DFT results

Mo(110) surface with a 1/2 ML (2×1) oxygen overlayer in threefold sites, surface Mo atom (bonded to 2 O and 10 Mo, and to C of the adsorbate; 1.0 Å below the adsorbate-free surface's top heavy atom) beside reacted GaEt3 (split into C4H10Ga (on O) and C2H5 (on Mo)), areal coverage of 0.89 per square nanometer; r2SCAN on r2SCAN+rVV10 geometries (remark: other products may be lower); ground-state Bader charge of Mo 0.70 e; Bader charge of Mo with the core hole (hole charge included) 0.24 e